| Compound | Space group | Method | Result |
|---|---|---|---|
| rhombohedral Pd3Sn2S2 | R-3m, no. 166 | r²SCAN+D3(BJ) | density of states within about 0.2 eV of the Fermi energy 0.406 states/eV per atom |
| orthorhombic InAlPAs | Pmm2, no. 25 | r²SCAN+D4 | calculated direct gap E_g,dir 1.628 eV |